Calculations on adsorbed Mo(NH3)(CO)2 on β-phase Mo2N(001) with a mixed Mo–N termination with rev-vdW-DF2 (remark: the surface itself rearranges) yield an internal Mo-N bond length of the adsorbate of 2.29 Å and a length of the longest N-H bond within the adsorbed species of 1.03 Å.